Computed values

Formula & Space group & Case & Functional & Remark & Result \\
\hline
SrCuBi & P-6m2 & - & PET-OMAD-S (machine-learned potential) & - & bulk modulus K 42 GPa \\
orthorhombic Co4 Hf3 Si4 & Immm, orthorhombic & - & MACE-MPA-0 (machine-learned potential) & - & enthalpy of formation -0.81 eV/atom \\
cubic Mg1 Pt7 & Fm3̄m, cubic & Fe_{Pt} center (next to 12 Pt), 14.3% Fe-doped & PBEsol+SOC & - & density of electronic states g(E) within roughly 0.4 eV on either side of the Fermi level 0.869 states/eV per atom; M_tot per cell 4.072 μ_B; max. atomic spin moment m_s 3.193 μ_B; largest orbital moment magnitude on any atom 0.058 μ_B \\
trigonal Hg1 S6 Zn5 & P3m1, trigonal & neutral Va_{Zn} center (site 3 of 5), relative to the pure elements, supercell of 36 atoms & MS1 & doubtful: it includes the strain energy of another functional's geometry & E_form 4.11 eV \\
tetragonal Ag1 Pt4 Te8 & I4̄m2, tetragonal & Se_{Te} center (4-fold site), 1 of 16 replaced & vdW-DF-C09 & - & density of electronic states g(E) within roughly 0.4 eV on either side of the Fermi level 0.420 states/eV per atom \\
MoCr4 & I4/m & - & MACE-MPA-0 (machine-learned potential) & - & volume per atom 12.7 Å³ per atom \\
HfMoSn2Se8 & C2/m & sheet, 1 layer & HSE12s & not the ground state; doubtful: this k-mesh is coarse for a metal & vacuum work function 6.17 eV \\
orthorhombic Co1 Hf1 Ni1 Zr1 & Amm2, orthorhombic & (110) surface plane, 7.6 Å slab & HSE06 hybrid DFT & - & vacuum work function 3.95 eV \\
rhombohedral Ca1 O8 P2 Sr2 & R3̄m, rhombohedral & - & vdW-DF3-opt1 & - & computed widest gap in the density of states around E_F 5.588 eV; computed E_gap (HOMO-LUMO) 5.588 eV \\
tetragonal Mo2 Rh1 V3 & P4/mmm, tetragonal & (110) surface plane, 6.4 Å slab & HSE12 & - & vacuum work function 4.68 eV \\
tetragonal Co1 Pt1 Zr4 & I422, tetragonal & - & SOGGA & - & density of electronic states g(E) within roughly 0.2 eV on either side of the Fermi level 1.352 states/eV per atom \\
trigonal ordered Cd₀.₇₅Zn₀.₂₅S₀.₇₅Te₀.₂₅ & P3m1, trigonal & (112̄0) surface plane, 8.3 Å slab & HISS & - & computed E_gap 2.72 eV \\
ZrP & R3m & As substituting for P (site 2 of 2), 1 in 14 & r2SCAN+SOC & - & substitutional energy 0.69 eV \\
rutile-type IrO₂ & - & Mn_{Ir} center, 1 of 8 replaced & r2SCAN+rVV10 & - & substitutional energy -3.05 eV \\
TaVB3 & Cmcm & - & TM & - & density of electronic states g(E) within roughly 0.2 eV on either side of the Fermi level 0.332 states/eV per atom \\
orthorhombic Ge2 Pt1 Ti1 & Pmc2₁, orthorhombic & (110) surface plane, 8.9 Å slab & DFT-LDA & - & computed E_gap 0.00 eV \\
trigonal Al2 C2 Cr1 Nb3 & P3m1, trigonal & (112̄0) surface plane, 6.1 Å slab & r2SCAN meta-GGA & doubtful & surface energy 2.49 J/m² \\
monoclinic Ag1 Mo7 & C2/m, monoclinic & Au_{Ag} center, 1 of 4 replaced & GGA-PBEsol & - & substitutional energy -0.68 eV \\
monoclinic Ag2 Ga1 S3 & Cc, monoclinic & - & DFT-LDA & - & density of electronic states g(E) within roughly 0.4 eV on either side of the Fermi level 0.509 states/eV per atom \\
CeRuSn & C2/m & (010) surface, 9.5 Å film & HSE06 hybrid DFT & doubtful: it includes the strain energy of another functional's geometry & surface energy 1.20 J/m² \\
Ir2Si & Pnma & - & DFT-LDA & - & density of electronic states g(E) within roughly 0.4 eV on either side of the Fermi level 0.499 states/eV per atom \\
cubic Cr1 Mn2 Si1 & Fm3̄m, cubic & Ti_{Mn} center, 1 of 16 replaced & GGA-PBEsol & - & density of electronic states g(E) within roughly 0.4 eV on either side of the Fermi level 0.863 states/eV per atom \\
Rh2Ge & Pnma & (100) surface, 5.4 Å film & HSE06 hybrid DFT & - & computed E_gap 0.00 eV \\
Mg2Ni3Si & R-3m & neutral Mg vacancy, 24-atom cell, from the pure elements & OFR2 & doubtful: it includes the strain energy of another functional's geometry & E_form 2.04 eV \\
NaCuF3 & Pnma & (100) surface, 11.1 Å film & GGA-PBEsol & doubtful & surface energy 0.37 J/m² \\
Al3 Cu4 W1 & - & slab model of the (110) surface, about 8 Å thick, with platinum in place of the outermost aluminum & HSE06 hybrid DFT & - & vacuum work function 4.71 eV \\
rhombohedral Cr3 N7 Ti2 Zr2 & R3m, rhombohedral & - & GGA-PBEsol & - & density of electronic states g(E) within roughly 0.4 eV on either side of the Fermi level 0.428 states/eV per atom; spin polarization near the Fermi level 11.77 %; max. atomic spin moment m_s 2.149 μ_B \\
AgNCO & R-3 & S substituting for O, 1 in 6 & HSE06 hybrid DFT & - & cell parameter a 16.12 Å; unit cell dimension c 5.821 Å; avg. dopant–NN distance 1.622 Å; relative change in volume per atom 2.797 % \\
cubic ordered NbCoSi₀.₇₅Ge₀.₂₅ & P4̄3m, cubic & - & r2SCAN meta-GGA & - & bulk modulus K 206 GPa \\
orthorhombic Ge3 Zr5 & Fmmm, orthorhombic & Ga_{Ge} center (9-fold site), 1 of 12 replaced & GAM & doubtful: it includes the strain energy of another functional's geometry & substitutional energy 0.48 eV \\
CoAl3 & P42/mnm & - & GGA-PBEsol & without LO-TO splitting & highest phonon wavenumber at q = 0 (without LO–TO splitting) 433 cm⁻¹ \\
tetragonal Al2 La1 Si2 & I4/mmm, tetragonal & neutral Va_{La} center, relative to the pure elements, supercell of 45 atoms & DFT-LDA & doubtful: it includes the strain energy of another functional's geometry & E_form 3.10 eV \\